| formula | space group | case | method | dNN(C) at the dislocation core, q = 0 [Å] | Löwdin charge on C at the dislocation core in charge state 0 [e] | Hirshfeld-projected atomic moment of carbon at the dislocation core for defect charge 0 [μ_B] | distance r from the core center, most stable site, charge state 0 [Å] | Voronoi excess volume, before segregation, of its most favourable core site at charge 0 [%] |
|---|---|---|---|---|---|---|---|---|
| InP | F-43m | C on In's site at the P core of the 90° Shockley partial, Burgers vector 1/6⟨112⟩, line along ⟨110⟩, glide plane (111), core structure: glide set, with the double-period reconstruction, one defect per 16.7 Å of line | r2SCAN meta-GGA | 1.83 | -0.53 | 0.38 | 2.5 | -0.1 |